{"formula": "CaMgPb", "sg": "Pnma", "xc": "DFT-r2SCAN", "worst-axis resistivity scaling figure of merit ρ0 × λ [×10⁻¹⁶ Ω m²]": 903}
{"formula": "CdGe₂Br₆", "sg": "C2/m", "xc": "r²SCAN+rVV10", "formation energy per atom [eV/atom]": -0.71}
{"formula": "Cs₂KSb", "sg": "P6₃/mmc", "xc": "r²SCAN+rVV10", "EFG Vzz (Cs) [×10²¹ V/m²]": -4.20, "(Vxx − Vyy)/Vzz at the Cs site": 0.00, "magnitude of the Cs quadrupole coupling constant [MHz]": 0.348, "highest ν_NQR(Cs) [MHz]": 0.075, "EFG Vzz (K) [×10²¹ V/m²]": 3.90, "(Vxx − Vyy)/Vzz at the K site": 0.00}
{"formula": "Tb₃FeAlS₇", "sg": "P6₃", "xc": "DFT-r2SCAN", "conduction-band effective mass [m_e]": 5.40}